Simulation summary

| crystal | space group | system | method | calculated E$_g$ (direct) [eV] |
|---|---|---|---|---|
| ordered MgS$_{0.2}$Se$_{0.8}$ | #71 | +1.2% uniaxial strain parallel to [010] | r2SCAN | 2.523 |